First-principles data

PBEsol on HSE06 geometries predicts that a C vacancy (charge -2; 6.4 Å into the 4H-SiC from the interface at the Si face (0001) of 4H-SiC; nearest its centre are Si at 1.2 Å, Si at 1.9 Å and Si at 1.9 Å) in a stack of SiO2 on the (0001) and (000-1) surfaces of 4H-SiC (remark: atoms' shifts narrowly missed their lab check; one small model of the interface) has a mean initial-state C 1s core-electron binding energy shift (ΔCEBE) induced by the defect on 5 atoms lying 3.2 Å from its centre of -0.89 eV and a defect-induced Si 2p BE shift in the initial-state approximation (one atom, 3.2 Å from the defect center) of -0.92 eV.